{"formula": "a-InGaZnO4", "case": "O atom (of a hydroxyl; neighbours Zn at 2.00 Å (which has 4 O), Zn at 2.15 Å (4 O), In at 2.18 Å (6 O); H at 0.979 Å; 0.98 Å from the defect) at interstitial H (charge +1; as a hydroxyl; nearest metals Zn at 2.5 Å, Zn at 2.5 Å, In at 2.6 Å, Zn at 2.7 Å and Ga at 3.1 Å)", "xc": "r2SCAN with half a core hole", "remark": "such values missed their lab check; a learned potential made the glass; includes a lasting rearrangement of the glass", "O K-edge XAS onset shift vs. the same atom in the defect-free structure [eV]": 1.74, "O K-edge absorption centroid shift relative to the same atom without the defect [eV]": 1.41}